With DFT-r2SCAN, we obtain for pseudowollastonite-type SrSiO3 an elastic tensor component C11 of 116 GPa, an elastic tensor component C12 of 45.9 GPa, an elastic tensor component C13 of 63.0 GPa, an elastic tensor component C22 of 115 GPa, an elastic tensor component C23 of 65.1 GPa and an elastic tensor component C33 of 157 GPa. Calculations on C18H16N6 [P2_1/c, monoclinic] with r2SCAN+rVV10 yield a formation enthalpy of 0.02 eV atom⁻¹.